Relaxed structures from a DFT study of Sr on Ga's site in Ga7AlAs8 (F-43m)

They can include metastable forms and reference structures, such as a clean host or a free molecule. Learned potentials proposed many of the starting structures, and made any amorphous part.

A periodic cell (Al8As64Ga55Sr, charge -1), relaxed in r2SCAN:
128
Lattice="-11.3396 0 11.3396 0 11.3396 11.3396 -11.3396 11.3396 0" pbc="T T T"
Ga -5.67 5.651 0.017
As -1.464 1.37 1.395
As -4.244 4.243 1.43
As -7.089 7.08 1.423
As -9.932 9.923 1.428
Ga -2.827 0.004 2.823
Ga -5.667 2.829 2.843
Ga -8.508 5.665 2.846
Ga -11.349 8.507 2.845
Ga -5.665 8.496 2.838
Ga -2.867 5.669 2.901
Ga -8.498 11.291 2.899
As -4.252 1.409 4.262
As -7.09 4.247 4.262
As -1.511 4.298 4.338
As -9.93 7.083 4.263
As -4.284 7.101 4.266
As -12.767 9.922 4.264
As -7.06 9.882 4.262
As -9.839 12.623 4.38
Ga -8.508 2.83 5.68
Ga -2.851 2.844 5.689
Ga -11.349 5.668 5.683
Al -5.68 5.67 5.681
Ga -0.073 5.665 5.702
Ga -8.508 8.5 5.684
Ga -2.843 8.496 5.678
Al -11.338 11.32 5.69
Ga -5.675 11.328 5.681
Ga -8.499 14.105 5.716
As -7.086 1.409 7.092
As -9.929 4.248 7.1
As -4.252 4.257 7.082
As -12.768 7.091 7.093
As -7.098 7.077 7.1
As -1.423 7.108 7.123
As -15.601 9.913 7.094
As -9.926 9.929 7.085
As -4.254 9.917 7.097
As -12.768 12.745 7.09
As -7.056 12.75 7.13
As -9.935 15.58 7.081
Ga -11.346 2.834 8.525
Ga -14.174 5.66 8.514
Ga -8.513 5.669 8.528
Ga -2.844 5.667 8.512
Ga -11.344 8.548 8.464
Ga -5.679 8.499 8.514
Ga -19.851 11.336 8.514
Ga -14.183 11.338 8.513
Ga -8.506 11.33 8.51
Ga -2.841 11.334 8.518
Ga -16.968 14.171 8.463
Ga -11.351 14.165 8.503
Ga -5.66 14.174 8.519
Ga -8.521 16.993 8.505
Ga -11.336 19.843 8.514
As -9.947 1.391 9.941
As -12.778 4.234 9.948
As -7.023 4.218 9.857
As -15.599 7.075 9.932
As -4.263 7.078 9.936
As -9.959 7.159 9.854
As -18.436 9.914 9.932
As -12.77 9.916 9.921
As -7.097 9.916 9.935
As -1.422 9.895 9.912
As -15.604 12.748 9.925
As -9.931 12.748 9.927
As -4.276 12.748 9.918
As -12.763 15.587 9.929
As -7.093 15.587 9.928
As -9.927 18.417 9.93
Ga -5.691 5.662 11.346
Al -11.362 5.752 11.257
Ga -14.177 8.494 11.349
Ga -8.513 8.488 11.341
Ga -2.844 8.502 11.347
Al -17.021 11.336 11.345
Ga -11.35 11.327 11.343
Al -5.676 11.334 11.343
Ga -19.767 14.139 11.262
Ga -14.187 14.168 11.341
Ga -8.509 14.165 11.346
Al -11.347 17.004 11.345
Ga -0.066 11.316 11.355
Ga -2.853 14.11 11.354
Ga -8.519 19.839 11.354
As -9.314 4.869 12.132
As -12.779 7.061 12.775
As -7.015 7.163 12.786
As -15.599 9.92 12.754
As -9.93 9.911 12.764
As -4.238 9.946 12.758
As -18.445 12.726 12.781
As -12.767 12.75 12.763
As -7.09 12.749 12.765
As -15.604 15.585 12.765
As -9.927 15.588 12.763
As -12.762 18.42 12.762
Sr -10.887 3.196 13.888
Ga -11.348 8.484 14.177
Ga -5.621 8.556 14.176
Ga -14.183 11.328 14.183
Ga -8.51 11.331 14.181
Ga -17.03 14.169 14.179
Ga -11.346 14.17 14.181
Ga -14.188 17.01 14.181
Ga -19.758 17.094 14.196
As -9.946 7.064 15.614
As -12.759 9.912 15.599
As -7.088 9.916 15.601
As -15.604 12.752 15.598
As -9.929 12.751 15.6
As -18.45 15.568 15.617
As -12.767 15.589 15.6
As -15.606 18.426 15.601
Al -11.346 11.333 17.016
Ga -5.675 11.335 17.012
Ga -14.182 14.166 17.021
Al -17.022 17.001 17.01
Ga -19.854 19.833 17.013
Ga -14.182 19.836 17.009
As -9.923 9.92 18.43
As -12.758 12.75 18.438
As -15.598 15.595 18.429
As -18.436 18.414 18.431
Ga -17.019 19.835 19.852

A periodic cell (Al8As64Ga55Sr, atomic moments summing to 0.6 μB), relaxed in r2SCAN:
128
Lattice="-11.3396 0 11.3396 0 11.3396 11.3396 -11.3396 11.3396 0" pbc="T T T"
As -7.094 7.073 1.429
As -9.917 9.906 1.448
As -4.252 4.254 1.452
Ga -5.669 8.499 2.832
Ga -8.506 5.652 2.852
Ga -2.823 5.664 2.915
Ga -8.516 11.343 2.908
As -4.269 1.426 4.304
As -7.085 4.241 4.272
As -1.41 4.236 4.258
As -9.925 7.074 4.269
As -4.274 7.096 4.256
As -12.743 9.898 4.302
As -7.077 9.9 4.251
As -9.932 12.754 4.259
Ga -8.505 2.822 5.686
Ga -2.809 2.874 5.678
Ga -0.031 5.635 5.66
Ga -11.342 5.657 5.688
Al -5.667 5.668 5.677
Ga -14.179 8.483 5.702
Ga -8.506 8.504 5.678
Ga -2.837 8.494 5.669
Ga -17.021 11.327 5.702
Ga -5.678 11.33 5.669
Al -11.304 11.366 5.667
Ga -8.539 14.143 5.656
As -7.095 1.409 7.116
As -9.922 4.241 7.108
As -4.248 4.252 7.085
As -12.756 7.069 7.115
As -7.086 7.083 7.086
As -1.421 7.063 7.073
As -15.592 9.913 7.114
As -9.92 9.936 7.076
As -4.258 9.911 7.085
As -7.111 12.746 7.066
As -12.757 12.753 7.087
As -9.926 15.586 7.087
Ga -11.341 2.827 8.528
Ga -14.168 5.655 8.546
Ga -8.501 5.674 8.507
Ga -17.01 8.492 8.527
Ga -11.339 8.542 8.474
Ga -5.674 8.499 8.511
Ga -19.844 11.329 8.545
Ga -14.167 11.344 8.515
Ga -8.507 11.335 8.507
Ga -2.84 11.329 8.495
Ga -16.973 14.167 8.484
Ga -11.342 14.168 8.503
Ga -5.719 14.173 8.459
Ga -14.174 17 8.508
Ga -8.51 16.997 8.51
Ga -11.331 19.788 8.466
As -7.03 4.256 9.873
As -4.253 7.079 9.927
As -9.913 7.152 9.866
As -1.429 9.837 9.855
As -12.757 9.917 9.93
As -7.086 9.922 9.927
As -4.331 12.741 9.852
As -15.592 12.751 9.931
As -9.923 12.753 9.928
As -12.756 15.585 9.927
As -7.091 15.582 9.926
As -9.927 18.409 9.928
As -9.927 1.428 9.974
As -12.732 4.239 9.985
As -15.588 7.078 9.952
As -18.421 9.915 9.953
Al -11.304 5.778 11.299
Ga -8.497 8.508 11.348
Ga -11.336 11.334 11.345
Ga -19.743 14.197 11.314
Ga -14.172 14.169 11.344
Ga -8.505 14.164 11.348
Ga -2.962 14.167 11.272
Al -11.342 16.995 11.346
Ga -8.511 19.827 11.348
Ga -11.339 22.545 11.273
Ga -14.166 8.501 11.363
Al -17.005 11.343 11.357
Al -5.677 11.329 11.351
Ga -17.004 17.008 11.353
Ga -5.675 16.994 11.354
Ga -14.182 19.824 11.357
As -1.93 12.233 12.352
As -9.544 4.64 12.488
As -12.757 7.077 12.784
As -7.046 7.122 12.77
As -15.589 9.924 12.768
As -9.918 9.919 12.767
As -4.3 9.87 12.774
As -18.426 12.743 12.785
As -12.755 12.749 12.764
As -7.086 12.746 12.766
As -15.59 15.586 12.766
As -9.922 15.584 12.765
As -12.757 18.41 12.766
Sr -11.42 2.742 13.453
Ga -11.329 8.5 14.186
Ga -14.169 11.333 14.189
Ga -8.499 11.33 14.189
Ga -17.01 14.176 14.187
Ga -11.336 14.164 14.182
Ga -5.675 14.158 14.188
Ga -14.177 17.002 14.19
Ga -17.009 19.828 14.206
Ga -11.351 19.826 14.189
Ga -19.745 17.098 14.269
Ga -14.277 22.567 14.295
As -9.926 7.096 15.633
As -12.75 9.917 15.606
As -7.085 9.914 15.612
As -9.92 12.748 15.604
As -15.591 12.752 15.604
As -18.409 15.581 15.634
As -12.755 15.581 15.604
As -15.59 18.415 15.615
Al -11.334 11.333 17.021
Ga -14.172 14.167 17.025
Al -16.994 17.002 17.039
Ga -19.84 19.85 17.041
As -12.748 12.751 18.44
As -18.421 18.418 18.444
As -9.922 9.927 18.451
As -15.579 15.587 18.451

A periodic cell (Al4As32Ga27Sr, charge -1), relaxed in r2SCAN:
64
Lattice="0 11.3396 0 -11.3396 0 0 0 0 11.3396" pbc="T T T"
Al -5.686 0.007 0.009
Al -11.298 5.66 0.016
Ga -5.683 5.681 0.007
Ga -8.513 8.5 0
Ga -2.849 8.525 0.005
Ga -8.564 2.874 0.058
As -1.462 1.374 1.321
As -7.097 1.434 1.419
As -4.244 4.235 1.385
As -9.955 4.266 1.444
As -7.087 7.113 1.425
As -1.409 7.105 1.398
As -9.923 9.933 1.415
As -4.296 9.915 1.419
Ga -8.502 0.008 2.843
Ga -5.676 2.855 2.837
Ga -8.513 5.668 2.776
Ga -2.919 5.762 2.785
Ga -0.004 8.52 2.84
Ga -5.733 8.56 2.841
Ga -2.834 11.332 2.76
Sr -0.509 3.106 3.393
As -4.241 1.421 4.235
As -7.092 4.272 4.25
As -9.903 7.103 4.243
As -4.342 7.166 4.22
As -1.415 9.949 4.248
As -9.817 1.328 4.338
As -7.103 9.954 4.265
As -2.105 4.966 4.934
Ga -5.664 0.014 5.677
Ga -8.455 2.788 5.675
Al -5.673 5.68 5.671
Ga -8.509 8.524 5.683
Ga -2.828 8.502 5.653
Al -11.278 11.312 5.687
Ga -2.962 2.841 5.79
Ga -11.296 5.765 5.752
As -7.06 1.422 7.127
As -1.4 1.424 7.07
As -9.894 4.239 7.076
As -7.092 7.095 7.092
As -9.928 9.904 7.136
As -4.245 9.923 7.077
As -4.367 4.249 7.199
As -1.386 7.171 7.168
Ga -8.51 0.011 8.508
Ga -2.843 0.015 8.494
Ga -0.002 2.854 8.507
Ga -8.513 5.685 8.518
Ga -2.834 5.681 8.508
Ga -5.675 8.52 8.509
Ga -5.741 2.843 8.59
Ga -0.004 8.552 8.58
As -9.926 1.431 9.931
As -4.295 1.407 9.905
As -1.416 4.266 9.93
As -9.94 7.098 9.934
As -4.258 7.096 9.93
As -7.099 9.931 9.93
As -1.433 9.954 9.938
As -7.141 4.261 9.976
Ga -0.013 0.007 11.336
Ga -2.843 2.783 11.287

A periodic cell (Al8As64Ga55Sr, charge -1), relaxed in r2SCAN:
128
Lattice="-11.3396 0 11.3396 0 11.3396 11.3396 -11.3396 11.3396 0" pbc="T T T"
As -1.444 1.345 1.36
As -4.242 4.223 1.388
As -7.082 7.085 1.406
As -9.914 9.915 1.404
Ga -5.663 2.832 2.833
Ga -11.333 8.505 2.828
Ga -8.497 11.33 2.837
Sr -0.408 3.237 3.287
As -4.238 1.388 4.222
As -9.914 7.078 4.242
As -4.329 7.168 4.203
As -12.745 9.925 4.245
As -7.071 4.252 4.252
As -7.102 9.932 4.254
As -9.842 12.66 4.302
As -2.098 4.93 4.927
Ga -8.494 2.831 5.664
Al -5.642 5.673 5.66
Ga -8.5 8.494 5.672
Ga -2.832 8.491 5.659
Ga -17.002 11.338 5.663
Al -11.274 11.307 5.666
Ga -8.473 14.105 5.66
Ga -14.266 14.137 5.755
As -7.086 1.409 7.088
As -9.918 4.242 7.08
As -12.753 7.075 7.082
As -7.076 7.073 7.078
As -15.583 9.915 7.075
As -9.921 9.89 7.103
As -4.249 9.91 7.078
As -12.731 12.733 7.069
As -7.059 12.747 7.106
As -9.9 15.564 7.071
As -4.338 4.215 7.165
As -1.383 7.163 7.161
Ga -11.334 2.826 8.507
Ga -8.499 5.665 8.497
Ga -2.833 5.662 8.488
Ga -11.336 8.495 8.505
Ga -5.668 8.496 8.5
Ga -14.168 11.336 8.495
Ga -8.497 11.324 8.498
Ga -11.339 14.172 8.496
Ga -17.064 14.167 8.563
As -9.917 1.408 9.923
As -12.742 4.239 9.932
As -7.108 4.25 9.946
As -15.581 7.078 9.909
As -9.914 7.099 9.894
As -4.248 7.075 9.914
As -18.415 9.921 9.916
As -12.755 9.918 9.922
As -7.081 9.915 9.921
As -1.424 9.932 9.938
As -15.588 12.748 9.92
As -4.269 12.746 9.895
As -9.916 12.75 9.912
As -12.749 15.59 9.916
As -7.083 15.591 9.915
As -9.914 18.424 9.914
Ga -17 5.667 11.331
Al -11.279 5.667 11.313
Ga -14.172 8.497 11.338
Ga -8.497 8.495 11.331
Al -17.005 11.345 11.334
Ga -11.331 11.336 11.335
Al -5.668 11.335 11.33
Ga -0.011 11.333 11.334
Ga -2.822 14.101 11.312
Ga -14.168 14.17 11.33
Ga -8.501 14.17 11.333
Ga -17.003 17.005 11.338
Al -11.333 17.011 11.328
Ga -14.178 19.833 11.338
Ga -8.517 2.843 11.351
As -9.875 4.288 12.694
As -12.732 7.071 12.732
As -15.592 9.928 12.739
As -4.279 9.893 12.744
As -18.427 12.749 12.748
As -12.749 12.753 12.75
As -7.081 12.753 12.75
As -9.919 15.592 12.744
As -12.749 18.42 12.75
As -7.059 7.1 12.752
As -9.919 9.912 12.752
As -15.587 15.581 12.752
Ga -14.259 5.748 14.129
Ga -8.48 5.653 14.108
Ga -2.827 11.3 14.103
Ga -11.341 8.495 14.174
Ga -17.054 8.563 14.16
Ga -14.168 11.33 14.165
Ga -8.501 11.336 14.165
Ga -17.015 14.167 14.168
Ga -11.329 14.172 14.166
Ga -14.167 17.003 14.164
Ga -8.493 17 14.166
Ga -17.006 19.837 14.175
As -9.898 7.069 15.563
As -12.748 9.92 15.589
As -7.089 9.919 15.591
As -15.585 12.75 15.58
As -9.914 12.754 15.585
As -18.429 15.582 15.585
As -12.75 15.586 15.585
As -15.584 18.417 15.587
Ga -17.003 11.335 17.005
Al -11.334 11.341 17.002
Ga -14.17 14.166 17.003
Al -17.008 16.998 16.992
Ga -11.33 17.004 17.002
Ga -19.846 19.837 17.006
Ga -14.157 19.841 16.993
Ga -22.642 17.093 17.092
As -9.92 9.926 18.419
As -12.75 12.752 18.419
As -15.587 15.591 18.413
As -18.416 18.42 18.414
Ga -14.174 11.333 19.834
Ga -8.503 11.334 19.838
Ga -16.998 14.172 19.837
Ga -19.839 17.007 19.831
Ga -14.157 16.985 19.844
Ga -17.005 19.841 19.838
Ga -11.332 8.56 19.889
Ga -19.838 19.837 22.669

A periodic cell (Al4As32Ga27Sr, charge -1), relaxed in r2SCAN:
64
Lattice="0 11.3396 0 -11.3396 0 0 0 0 11.3396" pbc="T T T"
Al -0.033 5.66 0.035
As -1.552 1.418 1.258
As -7.129 1.483 1.369
As -9.977 4.28 1.417
As -4.304 4.312 1.379
As -7.129 7.14 1.398
As -1.463 7.138 1.393
As -4.326 9.923 1.395
As -10.003 9.997 1.361
Ga -2.909 0.055 2.722
Ga -5.717 2.893 2.806
Ga -8.572 5.714 2.754
Ga -2.898 5.741 2.812
Ga -5.681 8.484 2.821
Ga -0.04 8.563 2.811
Ga -8.476 11.322 2.762
Sr -11.154 2.366 3.31
As -4.286 1.48 4.213
As -7.135 4.324 4.214
As -9.966 7.139 4.223
As -4.293 7.118 4.248
As -7.071 9.897 4.186
As -1.468 10.002 4.206
As -1.541 4.427 4.277
As -9.308 0.808 4.886
Ga -5.737 0.07 5.617
Ga -2.906 2.968 5.64
Ga -8.546 8.557 5.644
Ga -2.885 8.571 5.639
Ga -8.476 2.932 5.721
Al -5.717 5.707 5.661
Ga -0.109 5.782 5.651
Al -0.04 11.251 5.779
As -1.459 1.489 7.028
As -9.995 4.343 7.047
As -4.317 9.989 7.039
As -7.067 1.504 7.135
As -4.33 4.298 7.106
As -7.133 7.132 7.066
As -1.478 7.174 7.096
As -9.977 9.856 7.182
Ga -2.88 0.054 8.448
Ga -8.549 0.06 8.485
Ga -5.679 2.873 8.549
Ga -0.041 2.895 8.47
Ga -8.555 5.725 8.494
Ga -2.888 5.723 8.476
Ga -5.717 8.565 8.48
Ga -0.04 8.468 8.564
As -4.293 1.438 9.907
As -9.969 1.483 9.898
As -7.128 4.295 9.894
As -1.464 4.309 9.895
As -4.306 7.137 9.899
As -1.478 9.94 9.857
As -7.14 9.973 9.908
As -9.978 7.076 9.965
Al -5.715 0.031 11.328
Ga -0.111 0.051 11.252
Ga -8.571 2.945 11.323
Ga -2.905 2.882 11.279
Ga -5.738 5.723 11.31
Ga -8.561 8.552 11.322
Ga -2.882 8.556 11.311

A periodic cell (Al8As64Ga55Sr, charge -1), relaxed in r2SCAN:
128
Lattice="-11.3396 0 11.3396 0 11.3396 11.3396 -11.3396 11.3396 0" pbc="T T T"
As -1.505 1.357 1.322
As -4.26 4.26 1.405
As -7.091 7.092 1.404
As -9.946 9.934 1.385
Ga -2.864 5.695 2.84
Ga -11.345 8.521 2.83
Sr -11.005 13.825 3.232
As -4.25 1.428 4.237
As -7.094 4.262 4.245
As -9.928 7.097 4.243
As -12.772 9.946 4.233
As -7.028 9.857 4.217
As -1.534 4.363 4.32
As -4.26 7.086 4.257
As -9.306 12.138 4.866
Ga -2.882 2.903 5.673
Al -5.686 5.68 5.669
Ga -0.069 5.714 5.671
Ga -14.171 8.514 5.661
Ga -8.513 8.52 5.668
Ga -5.692 11.349 5.66
Al -11.353 11.255 5.756
As -7.095 1.42 7.078
As -9.933 4.255 7.078
As -4.297 4.264 7.11
As -12.765 7.084 7.089
As -7.103 7.093 7.082
As -1.434 7.122 7.111
As -15.597 9.931 7.074
As -4.272 9.931 7.077
As -12.779 12.78 7.058
As -9.949 15.617 7.067
As -9.956 9.846 7.163
As -7.024 12.786 7.157
Ga -5.676 2.832 8.504
Ga -8.512 5.669 8.5
Ga -2.847 5.673 8.504
Ga -5.683 8.51 8.5
Ga -14.172 11.345 8.492
Ga -8.511 11.338 8.493
Ga -11.348 14.178 8.488
Ga -11.341 8.451 8.56
As -9.933 1.425 9.92
As -12.762 4.257 9.924
As -7.071 4.255 9.895
As -15.596 7.094 9.91
As -9.921 7.066 9.941
As -4.264 7.089 9.918
As -18.429 9.937 9.912
As -12.764 9.919 9.923
As -7.096 9.928 9.922
As -1.431 9.901 9.891
As -15.59 12.755 9.919
As -9.931 12.763 9.911
As -4.251 12.751 9.928
As -12.758 15.599 9.917
As -7.092 15.603 9.915
As -9.925 18.432 9.912
Ga -8.511 2.891 11.306
Al -11.333 5.669 11.342
Ga -5.677 5.673 11.336
Ga -14.177 8.508 11.338
Ga -8.51 8.507 11.338
Ga -2.848 8.506 11.334
Al -17.014 11.349 11.335
Ga -11.347 11.345 11.331
Al -5.682 11.346 11.336
Ga -0.065 11.34 11.297
Ga -14.178 14.182 11.331
Ga -8.514 14.185 11.33
Ga -2.85 14.164 11.322
Al -11.348 17.025 11.329
As -9.873 4.32 12.672
As -15.598 9.923 12.741
As -4.289 9.902 12.745
As -18.439 12.78 12.726
As -7.098 12.767 12.749
As -9.935 15.605 12.743
As -12.766 7.085 12.752
As -7.07 7.111 12.754
As -9.933 9.927 12.752
As -12.764 12.762 12.75
As -15.598 15.594 12.752
As -12.762 18.435 12.752
Ga -8.513 5.69 14.11
Ga -19.77 11.265 14.13
Ga -2.868 11.337 14.104
Ga -16.969 8.469 14.166
Ga -11.353 8.504 14.168
Ga -5.675 8.506 14.175
Ga -14.185 11.34 14.164
Ga -8.512 11.346 14.165
Ga -17.024 14.176 14.17
Ga -11.344 14.183 14.165
Ga -5.675 14.185 14.166
Ga -14.18 17.015 14.166
Ga -8.511 17.017 14.163
As -9.938 7.08 15.575
As -12.761 9.933 15.585
As -7.097 9.927 15.588
As -15.601 12.762 15.583
As -9.931 12.763 15.584
As -18.437 15.617 15.571
As -12.762 15.598 15.585
As -15.592 18.427 15.593
Ga -14.184 8.518 17.002
Ga -8.525 8.504 16.992
Al -11.351 11.352 17.001
Ga -5.67 11.355 16.991
Ga -14.186 14.183 17.004
Ga -8.511 14.183 17
Al -17.016 17.015 17.002
Ga -11.346 17.019 17.003
Ga -19.762 14.209 17.086
As -9.932 9.932 18.41
As -12.765 12.766 18.416
As -15.599 15.603 18.421
As -18.433 18.437 18.411
Ga -11.343 8.515 19.834
Ga -14.184 11.345 19.833
Ga -8.521 11.35 19.837
Ga -11.351 14.181 19.844
Ga -19.851 17.018 19.829
Ga -14.176 17.005 19.84
Ga -17.016 19.852 19.835
Ga -16.967 14.181 19.885
Ga -17.017 17.017 22.67
Ga -19.848 19.855 22.665

A periodic cell (Al8As64Ga55Sr, charge +1), relaxed in r2SCAN:
128
Lattice="-11.3396 0 11.3396 0 11.3396 11.3396 -11.3396 11.3396 0" pbc="T T T"
As -1.723 0.915 0.91
As -4.179 4.224 1.442
As -7.049 7.06 1.417
As -9.862 9.876 1.434
Ga -5.649 2.829 2.836
Sr -0.914 2.835 2.837
Ga -8.534 11.386 2.87
As -4.16 1.443 4.218
As -7.067 4.243 4.25
As -9.907 7.073 4.246
As -9.981 12.79 4.208
As -4.331 7.166 4.271
As -12.725 9.915 4.256
As -7.116 9.941 4.253
As -1.718 4.762 4.753
Ga -8.537 14.133 5.611
Ga -8.49 2.826 5.666
Al -5.694 5.682 5.676
Ga -8.515 8.51 5.671
Ga -16.943 11.345 5.66
Al -11.274 11.359 5.651
Ga -14.215 14.204 5.812
As -7.048 1.412 7.063
As -9.909 4.241 7.083
As -12.748 7.075 7.079
As -7.105 7.09 7.091
As -1.444 7.135 7.14
As -15.558 9.919 7.088
As -9.939 9.913 7.091
As -4.272 9.928 7.083
As -12.725 12.755 7.1
As -7.12 12.76 7.065
As -9.868 15.577 7.132
As -4.334 4.275 7.162
Ga -8.513 5.669 8.512
Ga -16.984 8.505 8.508
Ga -11.346 8.504 8.503
Ga -5.681 8.501 8.504
Ga -19.791 11.329 8.481
Ga -14.163 11.347 8.516
Ga -8.513 11.331 8.492
Ga -11.332 14.183 8.528
Ga -14.18 16.999 8.536
Ga -17.052 14.161 8.557
As -4.334 12.74 9.838
As -9.853 1.431 9.885
As -12.726 4.254 9.919
As -7.114 4.255 9.948
As -15.556 7.086 9.919
As -9.935 7.097 9.908
As -4.27 7.082 9.928
As -18.395 9.921 9.923
As -12.747 9.928 9.933
As -7.102 9.916 9.918
As -1.433 9.889 9.892
As -15.592 12.757 9.932
As -9.906 12.757 9.932
As -12.751 15.593 9.94
As -7.054 15.594 9.944
As -9.899 18.421 9.932
Ga -16.946 5.665 11.342
Ga -19.791 8.481 11.333
Ga -8.512 8.492 11.336
Al -5.689 11.331 11.325
Ga -14.176 14.173 11.349
Ga -8.489 14.178 11.348
Ga -17.018 17 11.35
Al -11.328 17.012 11.343
Ga -14.181 19.816 11.345
Ga -8.533 2.877 11.393
Al -11.276 5.66 11.352
Ga -14.166 8.515 11.352
Ga -11.328 11.344 11.35
Al -17.014 11.357 11.35
As -4.346 9.835 12.735
As -9.992 4.212 12.79
As -12.728 7.096 12.757
As -7.123 7.055 12.758
As -15.596 9.937 12.752
As -9.91 9.922 12.765
As -18.443 12.762 12.763
As -12.754 12.755 12.762
As -7.069 12.757 12.762
As -15.598 15.586 12.762
As -9.916 15.59 12.755
As -12.754 18.415 12.756
Ga -8.539 5.606 14.13
Ga -14.218 22.52 14.127
Ga -14.224 5.806 14.196
Ga -11.335 8.518 14.192
Ga -17.05 8.559 14.156
Ga -14.178 11.342 14.178
Ga -8.49 11.34 14.18
Ga -17.025 14.174 14.177
Ga -11.333 14.173 14.175
Ga -14.177 17 14.175
Ga -8.489 16.995 14.168
Ga -17.06 19.784 14.184
Ga -11.333 19.824 14.167
As -9.862 7.127 15.581
As -12.751 9.935 15.599
As -7.054 9.941 15.597
As -15.598 12.759 15.59
As -9.911 12.756 15.589
As -18.442 15.59 15.591
As -12.754 15.587 15.591
As -15.593 18.415 15.592
Ga -14.179 8.532 17.006
Ga -17.026 11.349 16.999
Al -11.328 11.347 17.009
Ga -14.178 14.171 17.005
Al -17.014 17.003 16.997
Ga -11.327 16.997 17.004
Ga -14.162 19.831 16.997
Ga -19.8 19.872 17.026
Ga -22.499 17.129 17.131
As -9.907 9.934 18.424
As -12.753 12.755 18.42
As -15.596 15.594 18.411
As -18.4 18.432 18.432
Ga -14.178 11.341 19.819
Ga -17.054 14.188 19.787
Ga -11.331 14.16 19.836
Ga -14.163 16.991 19.833
Ga -22.622 19.842 19.847
Ga -19.796 17.021 19.867
Ga -14.221 14.14 22.533
Ga -22.494 22.563 22.562

A periodic cell (Al8As64Ga55Sr, atomic moments summing to 0.6 μB), relaxed in r2SCAN with forces of up to 0.12 eV/Å left:
128
Lattice="-11.3396 0 11.3396 0 11.3396 11.3396 -11.3396 11.3396 0" pbc="T T T"
Ga -5.664 5.652 0.013
As -4.242 4.249 1.449
As -7.085 7.071 1.426
As -9.908 9.908 1.445
Ga -8.499 5.651 2.848
Ga -5.665 2.819 2.853
Ga -2.828 5.67 2.921
Ga -8.516 11.345 2.91
As -9.954 12.772 4.219
As -4.254 1.429 4.306
As -7.077 4.245 4.272
As -1.424 4.248 4.284
As -9.916 7.074 4.265
As -4.274 7.107 4.256
As -12.73 9.897 4.299
As -7.075 9.902 4.251
Ga -8.553 14.136 5.64
Ga -8.495 2.823 5.681
Ga -0.032 5.647 5.672
Ga -11.334 5.657 5.681
Al -5.667 5.68 5.676
Ga -14.169 8.483 5.696
Ga -8.505 8.508 5.675
Ga -2.836 8.502 5.67
Ga -17.009 11.332 5.701
Ga -5.679 11.338 5.669
Al -11.299 11.379 5.654
Ga -14.153 14.217 5.697
As -7.091 1.407 7.114
As -9.916 4.242 7.101
As -4.254 4.266 7.092
As -12.749 7.066 7.111
As -7.087 7.091 7.088
As -1.424 7.072 7.078
As -15.585 9.911 7.108
As -9.926 9.94 7.067
As -4.258 9.919 7.082
As -12.752 12.751 7.088
As -7.113 12.756 7.059
As -9.924 15.584 7.081
Ga -11.33 2.824 8.524
Ga -14.163 5.653 8.542
Ga -8.497 5.675 8.502
Ga -17.001 8.492 8.523
Ga -11.342 8.545 8.471
Ga -5.67 8.505 8.511
Ga -19.836 11.327 8.543
Ga -14.164 11.341 8.512
Ga -8.503 11.337 8.497
Ga -2.839 11.33 8.498
Ga -16.972 14.168 8.484
Ga -11.338 14.17 8.502
Ga -14.167 17.003 8.514
Ga -8.506 16.993 8.507
Ga -11.328 19.795 8.465
As -4.334 12.747 9.84
As -7.025 4.259 9.873
As -15.582 7.076 9.948
As -4.248 7.085 9.926
As -9.906 7.157 9.86
As -1.422 9.841 9.853
As -18.412 9.912 9.95
As -12.753 9.917 9.93
As -7.081 9.931 9.924
As -15.586 12.752 9.927
As -9.917 12.752 9.922
As -12.746 15.588 9.931
As -7.084 15.582 9.925
As -9.917 18.415 9.922
As -9.924 1.423 9.977
As -12.727 4.232 9.982
Al -11.302 5.784 11.292
Ga -8.496 8.518 11.342
Ga -11.331 11.337 11.341
Al -5.671 11.341 11.347
Ga -19.736 14.186 11.312
Ga -14.166 14.169 11.34
Ga -8.499 14.163 11.345
Ga -2.963 14.157 11.263
Al -11.333 17.004 11.343
Ga -8.502 19.828 11.348
Ga -11.34 22.547 11.278
Ga -14.159 8.495 11.361
Al -17.001 11.344 11.353
Ga -16.994 17.009 11.351
Ga -14.171 19.829 11.354
As -1.926 12.234 12.349
As -9.524 4.645 12.489
As -12.749 7.076 12.79
As -7.04 7.129 12.761
As -15.586 9.921 12.759
As -9.915 9.924 12.766
As -4.29 9.882 12.767
As -18.421 12.737 12.79
As -12.752 12.748 12.762
As -7.08 12.751 12.77
As -15.582 15.585 12.764
As -9.918 15.586 12.759
As -12.751 18.412 12.766
Sr -11.477 2.817 13.441
Ga -17.008 8.505 14.166
Ga -11.324 8.505 14.188
Ga -14.166 11.329 14.185
Ga -8.491 11.332 14.189
Ga -17.002 14.174 14.183
Ga -11.329 14.164 14.177
Ga -14.168 17.001 14.187
Ga -17.001 19.836 14.203
Ga -11.341 19.827 14.185
Ga -19.73 17.103 14.279
Ga -14.261 22.577 14.294
As -9.921 7.098 15.634
As -12.742 9.922 15.608
As -7.075 9.916 15.613
As -9.913 12.749 15.602
As -15.584 12.75 15.6
As -18.401 15.573 15.636
As -12.747 15.579 15.6
As -15.583 18.416 15.607
Al -11.328 11.338 17.022
Ga -14.167 14.166 17.022
Al -16.991 17.009 17.034
Ga -19.83 19.852 17.041
As -9.915 9.927 18.445
As -12.746 12.751 18.442
As -15.577 15.589 18.442
As -18.417 18.416 18.446
Ga -17.059 14.175 19.79
